We ran r2SCAN+rVV10 on Pnma TiB(001) on R-3m Y2C(0001) and found that its work of separation is 2.97 J/m², its shortest distance across is 2.49 Å and its contact potential is -0.134 eV. We ran r2SCAN+rVV10 on K$_2$Pt(110) (Fm$\bar{3}$m) grown on Al$_2$O$_3$(01$\bar{1}$2) (R$\bar{3}$c), lattice match 3 and found that its work of separation is 0.716 J/m², its shortest distance across is 2.54 Å and its interface dipole is -1.60 eV. We ran r2SCAN+rVV10 on AlInN$_2$(100) (Pmc2$_1$) [wurtzite (11-20)] grown on ZnGa$_2$Se$_4$(100) (I$\bar{4}$) and found that its work of separation is 0.483 J/m², its shortest distance across is 2.51 Å and its interface dipole is 0.534 eV. When P-3m1 La2O2Se(0001) on R-3m KLaO2(0001) is calculated with r2SCAN+rVV10, the work of separation is 0.257 J/m², the shortest distance across is 2.79 Å and the interface dipole is 0.474 eV. We ran r2SCAN+rVV10 on Fm-3m CoSi2(110) on I41/a BaMoO4(112), fit 2 (remark: this method failed a lab check: work of separation) and found that its work of separation is 0.759 J/m². When Mg$_4$Nb$_2$O$_9$(0001) (P$\bar{3}$c1) grown on InAs(111)A (F$\bar{4}$3m) is calculated with r2SCAN+rVV10, the work of separation is 1.01 J/m², the shortest distance across is 2.39 Å and the interface dipole is -1.58 eV. We ran r2SCAN+rVV10 on DyCl$_3$(001) (Cmcm) grown on SrIn$_2$P$_2$(0001) (P6$_3$/mmc) and found that its work of separation is 0.485 J/m², its shortest distance across is 2.67 Å and its interface dipole is 0.478 eV. When BaAg$_2$(011) (Imma) grown on NdB$_6$(111) (Pm$\bar{3}$m) is calculated with r2SCAN+rVV10, the work of separation is 1.14 J/m², the shortest distance across is 2.33 Å and the contact potential is -1.79 eV. When LiI(100) (Fm$\bar{3}$m) grown on SnO$_2$(100) (P4$_2$/mnm) is calculated with r2SCAN+rVV10, the work of separation is 0.453 J/m², the shortest distance across is 1.87 Å and the interface dipole is -0.582 eV. We ran r2SCAN+rVV10 on TiN(100) (Fm$\bar{3}$m) grown on CuSe$_2$(101) (Pnnm) and found that its work of separation is 1.22 J/m², its shortest distance across is 2.67 Å and its contact potential is -2.30 eV. We ran r2SCAN+rVV10 on V(100) (Im$\bar{3}$m) grown on Cu(111) (Fm$\bar{3}$m) and found that its work of separation is 3.33 J/m², its shortest distance across is 2.37 Å and its contact potential is -1.20 eV. We ran r2SCAN+rVV10 on C(100) (Fd$\bar{3}$m) grown on GdAlO$_3$(100) (Pnma) and found that its work of separation is 2.32 J/m², its shortest distance across is 1.44 Å and its interface dipole is 2.50 eV. When MgTiO$_3$(0001) (R$\bar{3}$) grown on GeS(100) (Pnma) is calculated with r2SCAN+rVV10, the work of separation is 0.762 J/m², the shortest distance across is 1.87 Å and the interface dipole is -1.07 eV. When RbI(100) (Fm$\bar{3}$m) grown on CaO(100) (Fm$\bar{3}$m) is calculated with r2SCAN+rVV10, the work of separation is 0.254 J/m², the shortest distance across is 3.35 Å and the interface dipole is 0.0617 eV. When YH$_2$(111) (Fm$\bar{3}$m) grown on GaN(110) (F$\bar{4}$3m), lattice match 2 is calculated with r2SCAN+rVV10 (remark: this method failed a lab check: work of separation), the work of separation is 2.07 J/m². We ran r2SCAN+rVV10 on Mg$_2$Ge(111) (Fm$\bar{3}$m) grown on GaAs(110) (F$\bar{4}$3m) and found that its work of separation is 0.678 J/m², its shortest distance across is 2.53 Å and its interface dipole is -1.29 eV.